Formula, Symmetry, Theory, Result
Ba3MnFe2O9, P-3m1, r²SCAN, cell volume per atom 12.8 Å3/atom
LiCa4B3N6, Im-3m, r²SCAN+rVV10, heat of formation -1.39 eV per atom
UO2, Immm, r²SCAN, magnetization M 0.67 μ_B/atom
Cr3MoO8, Cmmm, r²SCAN+U, heat of formation -2.14 eV per atom
MgPt, Pm-3m, r²SCAN, theoretical band gap 0.00 eV
KTe2Cl, Cmcm, optB86b-vdW, volumetric mass density 4.30 g/cm^3; energy above the convex hull of competing phases 118 meV atom⁻¹; electronic DOS g(E_F) 0.27 per eV per atom
Mn2Ni2Be, I4/mmm, r²SCAN+rVV10, heat of formation -0.27 eV per atom
wurtzite LiF, -, r²SCAN, magnetization M 0.00 μ_B/atom